Computed values

With vdW-DF-cx, we obtain for the (110) surface of PdNi2Al3 (P4/mmm) (10.3 Å film) a work function of 4.9 eV. With r2SCAN, we obtain for the (0 0 1) surface of MnP-type NiSi (#62) (8.3 Å film) a work function of 4.5 eV. Experimentally, NiSi (Pnma) has a work function of 4.82 eV. With HSE06, we obtain for the (1 1 0) surface of tetragonal MnFe3PtNi3 (#99) (3.7 Å film) a work function of 4.3 eV. Calculations on P substituting for Se (P(Se)) (site 4 of 8) in a sheet of ordered Hf0.6Zr0.4S0.4Se1.6 (6.25% P) with EV93 yield a work function of 5.6 eV. Calculations on a neutral vacant Ga site (Va(Ga)) (next to 1 Ga, 2 S and 1 Se) in a sheet of ordered GaSe0.5S0.5 (32-atom cell) with PBEsol (remark: doubtful) yield a work function of 5.6 eV. Calculations on Nb substituting for Pt (Nb(Pt)) (site 2 of 2) in a sheet of HfPt3Se8 (1 in 9) with r2SCAN yield a work function of 4.9 eV. With LDA, we obtain for the (10-10) surface of hexagonal MgScNi (#189) (12.1 Å film) a work function of 3.6 eV. Calculations on the (10-10) surface of La3ZnIn2 (P-3m1) (14.1 Å film) with PBEsol yield a work function of 3.1 eV. Calculations on the (110) surface of Hf5RuRh4 (P4/mmm) (7.0 Å film) with PBEsol yield a work function of 4.2 eV. Calculations on the (11-20) surface of hexagonal PtPd (#187) (9.5 Å film) with r²SCAN+SOC yield a work function of 5.1 eV. Calculations on the (100) surface of Sr6MgAg (I4/mmm) (14.3 Å film) with SOGGA yield a work function of 2.7 eV. With HSE06, we obtain for the (10-10) surface of ScCo2 (P63/mmc) (4.1 Å film) a work function of 3.0 eV.